First-principles data

Task: estimate the r²SCAN+D3(BJ) result for a neutral H interstitial in ordered GaSe₀.₈₇₅S₀.₁₂₅ (space group P1) (32-atom supercell) (remark: doubtful).
Answer: theoretical widest gap near the Fermi level 0.771 eV

Task: estimate the r²SCAN+D3(BJ) result for ordered Na₀.₇₅Li₀.₂₅Br (space group P4̄3m).
Answer: volume 32 Å³/atom